According to B2GP-PLYP-D3(BJ)//ωB97X-D3(BJ), gaseous IrI3 (name: iridium triiodide) (remark: not checked against measurements; a ground state's spin is unsure; probably a little low, as the bonds to iodine come out too short) has a vertical detachment energy of the anion of 3.40 eV. According to rev-vdW-DF2, the reaction Ru(C6H6)(chd)* + O* → Ru(chd)* + cyclo[CH(O)CHCHCHCHCH]* on Ru(10-15) (chd: 1,3-cyclohexadiene) (remark: an earlier saddle may be higher) has a TS Ru···C distance (bond cleavage) of 3.42 Å, a dTS(C-O), forming bond of 1.83 Å, a ν‡ (magnitude of the imaginary frequency, fixed slab) of 406 1/cm, a Bader charge on the adsorbate in the transition state (net) of -0.95 e and a ZPE(TS) − ZPE(reactant state) of 0.02 eV. According to DFT-r2SCAN, one F atom replacing one O atom in a-InGaZnO4 cooled at a rate of 270 K ps⁻¹ (at an O site originally bonded to Zn at 1.89 Å, Zn at 1.95 Å, Zn at 2.10 Å, In at 2.17 Å) (remark: a learned potential made the glass; not checked against measurements; one site in one model; includes a lasting rearrangement of the glass) has a (+/-) level's depth below the conduction band minimum of -0.33 eV. According to ωB97M-V//ωB97X-D3(BJ), gaseous CrO2F (name: fluorodioxochromium) has a cation relaxation energy (E_relaxed − E_neutral geometry) of -0.38 eV and a change in anion energy upon geometry optimization from the neutral structure of -0.45 eV. According to rev-vdW-DF2, CH3CHCH2 adsorbed on Si-terminated hexagonal MoSi2(10-11) has a vibrational zero-point energy change accompanying adsorption of 0.06 eV, a net adsorbate charge (Bader partitioning of the electron density) of -1.13 e, an adsorbate-induced work function change, one adsorbate per 1.07 nm² of -0.54 eV and a highest harmonic wavenumber of the adsorbate of 2992 1/cm. According to r2SCAN+rVV10, the reaction Ge2H6(g) → GeH3* + GeH3* (dissociative adsorption; the two halves go to facing atoms of two dimer rows) at whichever two nearby dimer atoms give the lowest path (bare Ge and bare Ge) on adsorbate-free Ge(001)-(2×1) (2.56 nm² cell) (remark: not checked against measurements) has an E_ads of the unreacted molecule (negative = bound) of -0.61 eV, an energy of reaction, from isolated reactants to product of -1.55 eV and a reaction energy at the most stable site found, from separated reactants to product of -1.97 eV. According to a mean-field microkinetic model on RPBE//rev-vdW-DF2 (worse than guessing on published processes), thermal ALD of Mo on Mo(321) from Mo(CO)6, then H2 (doses: 10 Pa for 2 s then 100 Pa for 10 s, with 5 s purges) (remark: this model missed its lab check; every site acts as a step edge in the model; the model has no sink for the precursor's carbon, so any that stays limits growth; saturation is unsure, as dense layers rebuild the surface; unlimited, CVD-like growth from an endless supply of gas, with solid Mo2C favoured; the precursor alone deposits more if its residues can form a compound) has a net Mo growth per cycle at 100 °C of 110 atoms/nm². According to DFT-r2SCAN, yttrium-doped wurtzite GaN (33.3% of cation sites) ((0001) film at 0% biaxial strain, one quasi-random Ga32Y16N48 cell) (remark: not checked against measurements) has an electromechanical coupling coefficient k_t² of 10.2 %. At the rev-vdW-DF2 level, the reaction C2H5* + O* → CH3CH* + OH* on the Cu(111) surface (remark: this method missed its lab check) shows an activation barrier with respect to the separately adsorbed reactants of 1.08 eV. According to DFT-PBEsol, polar orthorhombic (Pca21) Hf0.5Zr0.5O2 with S on 6.25% of the anion sites (stress-free, one quasi-random Hf16Zr16O60S4 cell) has a direction-averaged clamped-strain static permittivity of 26.6, an εa at fixed strain (static, long axis) of 23.2, a static relative permittivity εr along the b axis at constant strain of 26.8 and a static k value along the polar c axis at fixed strain of 29.6. According to r2SCAN with HSE06 band edges, chromium replacing strontium (Cr_Sr) in cubic SrTiO3 (in the growth that favours it most, with chemical potentials relative to the elements of 0 eV for Cr and -3.12 eV for Sr) (remark: not checked against measurements) has a formation energy in the +4 charge state with the Fermi level at the valence band maximum of -4.67 eV, a formation energy in the +3 charge state with the Fermi level at the valence band maximum of -4.17 eV, a formation energy in the +2 charge state with the Fermi level at the valence band maximum of -2.77 eV, a formation energy in the +1 charge state with the Fermi level at the valence band maximum of -1.65 eV, a formation energy in the 0 charge state with the Fermi level at the valence band maximum of 1.48 eV and an energy of defect formation with the Fermi level at the gap centre of 0.02 eV. At the ωB97X-D3(BJ) level, gaseous La(CF3)2 (name: bis(trifluoromethyl)lanthanum) (remark: the neutral has a lower form) shows a distance from the lanthanum centre to a ligand carbon atom of 2.571 Å and a C-La-C bond angle of 103 deg. At the transition-state theory on optB88-vdW//r2SCAN+rVV10 level, tricarbonyl(trimethylenemethane)ruthenium adsorbed on a full inhibitor layer of aniline (bound by aniline + OH* → C6H6N* + H2O; 4.2 per nm²) on Cu2O(100) model of the Cu native oxide, with 5.6 bridging OH sites per nm² (1.43 nm² cell) (remark: not checked against measurements; with estimated vibrations) shows a 150 °C rate constant for desorption as the intact molecule, as log10(k/s⁻¹) of 11.2 and a 250 °C rate constant for desorption as the intact molecule, as log10(k/s⁻¹) of 12.4. At the DFT-r2SCAN level, the face-centred cubic Al(111) / O / face-centred cubic Al(111) stack with O at 3.2 × 10¹⁴ cm⁻² (listed from the bottom up, close-packed rows parallel, the two leads aligned) (remark: an idealized interface) shows a minimum O-Al internuclear distance of 1.84 Å. According to DFT-HSE06, N_O in amorphous In-Ga-Zn-O (In:Ga:Zn = 2:1:1) (at an O site originally bonded to Ga at 1.79 Å, Zn at 1.93 Å, In at 2.08 Å) (remark: a learned potential made the glass; not checked against measurements, and a related check on crystals missed; one site in one model) has a reaction energy ΔE for V_O (charge 0) + ½N2 → filled site (charge -1) with EF at the conduction band minimum (negative if favourable) of 1.02 eV and a reaction energy ΔE for V_O (charge +2) + ½N2 → filled site (charge -1) with EF at the conduction band minimum (negative if favourable) of 0.72 eV. At the DFT-HSE06 level, a complex of oxygen replacing nitrogen and a silicon-on-nitrogen antisite defect (O_N–Si_N) in β-Si3N4 (in its lowest form at each charge) (remark: the supercell may bias an open shell's anisotropy; not checked against measurements) shows a thermodynamic transition level ε(0/-1) relative to the valence band maximum at a hydrostatic volumetric strain of -1.5% of 4.111 eV, a thermodynamic transition level ε(0/-1) relative to the valence band maximum at a hydrostatic volumetric strain of +1.5% of 3.825 eV, a thermodynamic transition level ε(0/-1) relative to the valence band maximum under -2% biaxial strain in the (001) plane of 3.901 eV, a defect level E(0/-1) − Ev in the most stable orientation, uniaxially stressed along [100] to -1% strain of 4.041 eV and a defect level E(0/-1) − Ev in the most stable orientation, uniaxially stressed along [100] to +1% strain of 4.030 eV.